formula; case; method; remark; distance between neighboring atomic planes at the interface of layers 1 and 2 from the bottom [Å]; distance between neighboring atomic planes at the interface of layers 2 and 3 from the bottom [Å]; distance between neighboring atomic planes at the interface of layers 3 and 4 from the bottom [Å]; distance between neighboring atomic planes at the interface of layers 4 and 5 from the bottom [Å]; distance between neighboring atomic planes at the interface of layers 5 and 6 from the bottom [Å]
a 6-layer stack of BN in Ab Bc Ab Ca Bc Ca stacking; sites lettered from the bottom, anions in capitals; rev-vdW-DF2; not checked against measurements; 3.272; 3.261; 3.260; 3.258; 3.269